Simulation summary

ionizing electron–GeH(SiH3) collision in the gas phase that yields the GeH cation, a neutral SiH3 fragment and 2 free electrons / r2SCAN-D4//ωB97X-D3(BJ) (remark: not checked against measurements) / thermochemical threshold at 0 K 10.31 eV